Calculated properties

thermal ALD of Ru on the Ru(101̄1) surface from cyclopentadienyl ethyl(dicarbonyl)ruthenium and HCOOH, doses: 10 Pa for 2 s then 100 Pa for 10 s, with 5 s purges | a mean-field microkinetic model on optB88-vdW//rev-vdW-DF2 (worse than guessing on published processes) (remark: this model missed its lab check; the model has no sink for the precursor's carbon, so any that stays limits growth; self-limited growth) | net Ru growth per cycle (400 °C) 3.4 atoms/nm²